Simulation summary

HSE06 run on GePtZr in P-6m2, No. 187 finished: density of states within about 0.2 eV of the Fermi level = 0.287 states/eV per atom, mean Fermi velocity = 7.033 10⁵ m/s
PBEsol+SOC run on AgAuTi in I4mm, No. 107 finished: density of states within about 0.2 eV of the Fermi level = 0.611 states/eV per atom, largest spin moment on one atom = 0.281 μB, largest orbital moment on one atom, in size = 0.028 μB
HSE06 run on AgCuHf4 in P4/mmm, No. 123 finished: density of states within about 0.2 eV of the Fermi level = 0.373 states/eV per atom
r2SCAN run on Nb3Ru in P4/mmm, No. 123 finished: density of states within about 0.2 eV of the Fermi level = 0.513 states/eV per atom, mean Fermi velocity = 5.809 10⁵ m/s, Drude plasma energy (mean over directions) = 6.030 eV, Drude plasma energy (in the basal plane) = 6.160 eV, Drude plasma energy (along c) = 5.762 eV, resistivity times mean free path, ρλ (mean over directions) = 9.951 10⁻¹⁶ Ω m²
HSE06 run on In3Au4Zn in P4/mmm finished: density of states within about 0.2 eV of the Fermi level = 0.341 states/eV per atom
HSE06 run on Ca2CuNSr in P4/mmm, No. 123 finished: density of states within about 0.2 eV of the Fermi level = 0.475 states/eV per atom
r2SCAN run on Al3CaCu2 in P6/mmm, No. 191 finished: density of states within about 0.2 eV of the Fermi level = 0.253 states/eV per atom, Drude plasma energy (mean over directions) = 5.541 eV, Drude plasma energy (in the basal plane) = 5.531 eV, Drude plasma energy (along c) = 5.562 eV, resistivity times mean free path, ρλ (mean over directions) = 14.66 10⁻¹⁶ Ω m², resistivity times mean free path, ρλ (in the basal plane) = 14.50 10⁻¹⁶ Ω m²
r2SCAN+rVV10 run on Co4NiTi3 in Im-3m, No. 229 finished: density of states within about 0.2 eV of the Fermi level = 0.786 states/eV per atom, spin polarisation near the Fermi level = 6.64 %, largest spin moment on one atom = 1.187 μB